Calculated properties

Q: What does r2SCAN+rVV10//rev-vdW-DF2 give for the reaction Ru(PhEt)(chd)* → Ru(cyclo[C(CH2CH2)CHCHCHCHCH])(chd)* + H* on Ru(10-15) precovered with 5.9 NH per nm² (1.69 nm² cell, PhEt: ethylbenzene, chd: 1,3-cyclohexadiene) (remark: the same calculation in rev-vdW-DF2 missed its lab check on clean surfaces' barriers; a bond is so stretched that an adsorbate may be little more than its pieces; the layer rearranges into a higher form than its reference, and a lower one may exist; an adsorbate's ring lies on the surface, and has nearly left its metal; it may split as it lands; the search may have missed a lower arrangement of the layer)?
A: The activation barrier from the adsorbed reactant is 0.92 eV.

Q: What does rev-vdW-DF2 give for the elementary step Ta(CH3)3Cl* ⟶ Ta(CH3)2Cl* + CH3* on Al3Ta(110) (Al termination) precovered with 2.9 C2H5/nm² (cell cross-section 1.4 nm^2) (remark: this method missed its lab check on clean surfaces' barriers; the saddle has no imaginary mode on a rigid slab)?
A: The activation barrier from the adsorbed reactant is 0.98 eV and the reverse activation barrier from the separately adsorbed products is 0.96 eV.

Q: What does rev-vdW-DF2 give for the reaction N2O* → N2* + O* on Rh(111) precovered with 9.9 CO per nm² (1.01 nm² cell) (remark: this method missed its lab check on clean surfaces' barriers; the saddle is mainly another motion than the bond's breaking)?
A: The activation barrier from the adsorbed reactant is 0.91 eV, the reverse activation barrier from the separately adsorbed products is 2.65 eV, the energy of the transition state relative to the gas-phase reactant is 0.36 eV and the energy of the transition state less that on the clean surface, both relative to the gas is 0.76 eV.

Task: estimate the optB88-vdW//rev-vdW-DF2 result for the reaction Al(C2H5)3F* → Al(C2H5)2F* + C2H5* on Al/Ru-terminated RuAl(110) (remark: the same calculation in rev-vdW-DF2 missed its lab check; a bond is so stretched that an adsorbate may be little more than its pieces).
Answer: activation barrier from the adsorbed reactant 0.04 eV

Task: estimate the rev-vdW-DF2 result for the formation of Mo(NH3)(PF3)* and PF3* from Mo(NH3)(PF3)2* on the Mo/N-terminated (001) facet of β-phase Mo2N (remark: this method missed its lab check; the path may rise further; only an estimate, as no saddle converged; further bonds break past the saddle; the top lies below the separated reactants or products).
Answer: activation barrier from the adsorbed reactant 0.00 eV

Q: What does r2SCAN+rVV10//rev-vdW-DF2 give for the reaction cyclo[C(CH3)(SiH)CHCHCHCH]* → cyclo[C(CH3)(Si)CHCHCHCH]* + H* on Si-terminated ZrSi2(021) (axes c < a < b) (remark: the same calculation in rev-vdW-DF2 missed its lab check)?
A: The activation barrier from the adsorbed reactant is 0.42 eV.

Q: What does optB88-vdW//rev-vdW-DF2 give for the reaction Al(CH3CH(CH2)CH3)(dmap)* → Al(CH3CH(CH2)CH3)* + dmap* on Al-terminated NiAl(100) (dmap: 1-dimethylamino-2-propoxide) (remark: the same calculation in rev-vdW-DF2 missed its lab check; DFT didn't follow the whole path)?
A: The activation barrier from the adsorbed reactant is 0.75 eV.

Task: estimate the optB88-vdW//rev-vdW-DF2 result for the reaction Ta(NH2)(Cp)* → Ta(NH2)* + (Cp)* on N-terminated ε-TaN(10-11) (remark: the same calculation in rev-vdW-DF2 missed its lab check; the saddle has no imaginary mode on a rigid slab; the surface itself rearranges).
Answer: activation barrier from the adsorbed reactant 2.24 eV

Task: estimate the r2SCAN+rVV10//rev-vdW-DF2 result for the reaction Ti(N(CH3)2)2Cl2* → Ti(CH3NCH2)(N(CH3)2)Cl2* + H* on Si-terminated C54-TiSi2(111) precovered with 8.8 Si per nm² (cell cross-section 1.36 nm^2) (remark: the same calculation in rev-vdW-DF2 missed its lab check on clean surfaces' barriers).
Answer: activation barrier from the adsorbed reactant 1.07 eV and energy of the transition state relative to the gas-phase reactant 0.07 eV

Task: estimate the rev-vdW-DF2 result for the reaction SiHI* → SiH* + I* on Si-terminated HfSi(210) (axes b < c < a) (remark: this method missed its lab check).
Answer: activation barrier from the adsorbed reactant 0.13 eV

Task: estimate the rev-vdW-DF2 result for F transfer to the surface (MoF6* → MoF5* + F*) on the Si-terminated (112) slab of tetragonal MoSi2 with a preadsorbed Cl layer of 6.5 atoms nm⁻² (cell cross-section 1.24 nm^2) (remark: this method missed its lab check on clean surfaces' barriers; the surface itself rearranges; the layer rearranges into a higher form than its reference, and a lower one may exist; may include a further rebuilding of the surface).
Answer: activation barrier from the adsorbed reactant 0.20 eV

Task: estimate the r2SCAN+rVV10//rev-vdW-DF2 result for the reaction MoCp(CO)2(NO)* → Mo(CO)2(NO)* + (Cp)* on Mo(321) precovered with 10.8 H per nm² (cell cross-section 1.67 nm^2) (remark: the same calculation in rev-vdW-DF2 missed its lab check on clean surfaces' barriers; an adsorbed state may be short-lived; the barrier may be far too high, as the path may not begin at the reactant's lowest pose; only an estimate, as no saddle converged).
Answer: activation barrier from the adsorbed reactant 2.81 eV

Q: What does optB88-vdW//rev-vdW-DF2 give for SiH2I2* dissociating to SiH2I* and I* on δ-Ni2Si(100) (b < a < c), Ni-terminated and precovered with 22.9 Ni/nm² (cell cross-section 1.05 nm^2) (remark: the same calculation in rev-vdW-DF2 missed its lab check on clean surfaces' barriers; it may split as it lands; the saddle is mainly another motion than the bond's breaking; further bonds break past the saddle)?
A: The activation barrier from the adsorbed reactant is 0.07 eV.

Q: What does optB88-vdW//rev-vdW-DF2 give for the reaction SiICH2CHCH2* → SiCH2CHCH2* + I* on Co/Si-terminated CoSi2(110) (remark: the same calculation in rev-vdW-DF2 missed its lab check; the surface itself rearranges)?
A: The activation barrier from the adsorbed reactant is 0.62 eV.

Task: estimate the rev-vdW-DF2 result for the fragmentation of adsorbed CH2CCHC into CH2C and CHC adspecies on Al-terminated Ni2Al3(10-11) (remark: this method missed its lab check).
Answer: activation barrier from the adsorbed reactant 1.65 eV

Task: estimate the rev-vdW-DF2 result for MoOI4* → MoOI3* + I* on the Si-terminated Mo5Si3(110) surface (remark: this method missed its lab check).
Answer: activation barrier from the adsorbed reactant 0.06 eV and energy of the transition state relative to the gas-phase reactant -4.52 eV

Task: estimate the optB88-vdW//rev-vdW-DF2 result for the surface step Co(CO)3(NO)(ads) → Co(CO)3(ads) + NO(ads) on Al/Co-terminated CoAl(110) with a preadsorbed CH3 coverage of 4.4 nm⁻² (cell cross-section 0.91 nm^2) (remark: the same calculation in rev-vdW-DF2 missed its lab check on clean surfaces' barriers; the layer rearranges into a higher form than its reference, and a lower one may exist; the barrier may be too high, as the path starts above the reactants' lowest state; the saddle has no imaginary mode on a rigid slab).
Answer: activation barrier from the adsorbed reactant 0.74 eV

Task: estimate the rev-vdW-DF2 result for the surface reaction CHOH* → COH* + H* over η2-CuAl(001) (Al/Cu termination, b < c < a setting) (remark: this method missed its lab check).
Answer: activation barrier from the adsorbed reactant 1.57 eV

Task: estimate the RPBE//rev-vdW-DF2 result for the cyclo[C(CH2CH3)(SiI)CHCHCHCH]* → cyclo[C(CH2CH3)(Si)CHCHCHCH]* + I* step on NiSi(010) (mixed Ni/Si termination, axes b < a < c) (remark: the saddle has no imaginary mode on a rigid slab).
Answer: activation barrier from the adsorbed reactant 0.01 eV

Task: estimate the r2SCAN+rVV10//rev-vdW-DF2 result for the reaction AlH3(N(CH3)3)* → AlH2(N(CH3)3)* + H* on Al-terminated γ-TiAl(110) precovered with 17.5 Al per nm² (cell cross-section 1.37 nm^2) (remark: the same calculation in rev-vdW-DF2 missed its lab check on clean surfaces' barriers; the slab's lower magnetic state isn't used).
Answer: activation barrier from the adsorbed reactant 0.39 eV, energy of the transition state relative to the gas-phase reactant -1.18 eV and energy of the transition state less that on the clean surface, both relative to the gas 0.75 eV

Task: estimate the optB88-vdW//rev-vdW-DF2 result for the reaction Cu(CH3)* → Cu* + CH3* on Al/Cu-terminated θ-CuAl2(101) (remark: the same calculation in rev-vdW-DF2 missed its lab check).
Answer: activation barrier from the adsorbed reactant 0.00 eV

Q: What does rev-vdW-DF2 give for the reaction Hf(NH3)F4* → Hf(NH2)(HF)F3* on Hf/N-terminated HfN(100) (remark: this method missed its lab check)?
A: The activation barrier from the adsorbed reactant is 1.52 eV.

Task: estimate the r2SCAN+rVV10//rev-vdW-DF2 result for HCHO* decomposition to CH2* + O* over Ir(111) in the presence of coadsorbed ethylcyclopentadienyl (EtCp) at 1.9 nm⁻² (cell cross-section 1.61 nm^2) (remark: the same calculation in rev-vdW-DF2 missed its lab check on clean surfaces' barriers).
Answer: activation barrier from the adsorbed reactant 1.01 eV